Formula & Space group & Method & net magnetization [μB per atom] \\
\hline
N6 Pb4 Zr9 & R$\bar{3}$m & r²SCAN & 0.00 \\
Ir4 Si4 Th3 & Immm & r²SCAN & 0.00 \\
Ga1 Pt2 Zn1 & P4/mmm & r²SCAN & 0.00 \\
Ag4Hg4V3O12(AsO4) & Cmc21 & r²SCAN & 0.00 \\
K1 N2 O2 Zr3 & P6$_3$/mmc & r²SCAN & 0.00 \\
Cr1 Ni1 Pt2 & P4/mmm & r²SCAN & 0.97 \\
Au3 Ba1 Rb1 & Cmcm & r²SCAN & 0.00 \\
rutile TiO$_2$ & P4$_2$/mnm & r²SCAN & 0.00 \\
KBa3GeSe3 & I-43m & r²SCAN & 0.00 \\
Ga3 Mn1 Ru2 & P$\bar{3}$m1 & r²SCAN & 0.55 \\
Li1 Pd2 Sc1 Se2 & I$\bar{4}$2d & r²SCAN & 0.00 \\
Fe3 Si2 V3 & R$\bar{3}$m & r²SCAN & 0.00 \\